| compound | case | functional | remark | result |
|---|---|---|---|---|
| Ge(100)-(2×1), with one Br on each dimer atom | etch step (*Ge)2(*GeBr)GeBr + H2O(g) → (*Ge)2(*GeBr)Ge(OH) + HBr(g) (H2O replacing Br), 1.28 nm² cell | transition-state theory on r2SCAN+rVV10 | this method missed its lab check on barriers | log10 of the rate of crossing the barrier in s⁻¹ (from the gas at 1 Torr, per free site, 25 °C) -7.5; log10 of the rate of crossing the barrier in s⁻¹ (from the gas at 1 Torr, per free site, 250 °C) -3.5; log10 of the rate of crossing the barrier in s⁻¹ (from the gas at 1 Torr, per free site, 600 °C) -1.2; log10 of the rate constant of crossing the barrier in s⁻¹ (from the adsorbed state, 25 °C) -5.1; log10 of the rate constant of crossing the barrier in s⁻¹ (from the adsorbed state, 250 °C) 2.3; log10 of the rate constant of crossing the barrier in s⁻¹ (from the adsorbed state, 600 °C) 6.1 |
| amorphous Si3N4 with 4.3 NH2 and 4.3 NH per nm² | etch step (*N)3Si(NH2) + HF(g) → (*N)3SiF + NH3(g) (HF replacing NH2, with a neighbouring group of the surface as the proton's relay), at the Si that starts bonded to N at 1.72, N at 1.75, N at 1.77 and N at 1.77 Å, whose 1.72 Å bond breaks, 1.16 nm² cell | transition-state theory on rev-vdW-DF2//r2SCAN+rVV10 | r2SCAN+rVV10 missed its lab check on barriers; its edge-sharing tetrahedra may be unusually reactive; one patch of a glass that a learned potential made; one site of one small amorphous model; the surface is metastable, as it has a lower form | log10 of the rate of crossing the barrier in s⁻¹ (from the gas at 1 Torr, per free site, 250 °C) -1.5; log10 of the rate of crossing the barrier in s⁻¹ (from the gas at 1 Torr, per free site, 600 °C) -0.3; log10 of the rate constant of crossing the barrier in s⁻¹ (from the adsorbed state, 25 °C) -9.3; log10 of the rate constant of crossing the barrier in s⁻¹ (from the adsorbed state, 250 °C) -0.2; log10 of the rate constant of crossing the barrier in s⁻¹ (from the adsorbed state, 600 °C) 4.7 |
| α-cristobalite SiO2(101) terminated by 4.9 non-geminal single silanol groups per nm² | reaction O-Co(C5H5)* + H2S → O-Co(SH)* + CpH (co-reactant's ligand exchange; following O-H* + CoCp2 → O-Co(C5H5)* + CpH; the grafted Co is bonded to one O and one OH of the surface), surface cell area 1.63 nm² | transition-state theory on HSE06-D3(BJ)//r2SCAN+rVV10 | r2SCAN+rVV10 missed its lab check on barriers; a higher saddle may lie on the way; a spin crossing wasn't calculated; its electronic state is in doubt; the reference surface isn't in its lowest form | log10 of the rate of crossing the barrier in s⁻¹ (from the gas at 1 Torr, per free site, 100 °C) -1.4; log10 of the rate of crossing the barrier in s⁻¹ (from the gas at 1 Torr, per free site, 200 °C) -0.9; log10 of the rate of crossing the barrier in s⁻¹ (from the gas at 1 Torr, per free site, 300 °C) -0.5; log10 of the rate of crossing the barrier in s⁻¹ (from the gas at 1 Torr, per free site, 400 °C) -0.2 |
| I-terminated Si(100)-(2×1) (one I per dimer atom) | etch step (*Si)2(*SiI)SiI + HF(g) → (*Si)2(*SiI)SiF + HI(g) (HF replacing I), 1.18 nm² supercell | transition-state theory on RPBE//r2SCAN+rVV10 | r2SCAN+rVV10 missed its lab check on barriers; includes the strain of a crowded layer | log10 of the rate of crossing the barrier in s⁻¹ (from the gas at 1 Torr, per free site, 25 °C) -18.3; log10 of the rate of crossing the barrier in s⁻¹ (from the gas at 1 Torr, per free site, 250 °C) -9.2; log10 of the rate of crossing the barrier in s⁻¹ (from the gas at 1 Torr, per free site, 600 °C) -4.3 |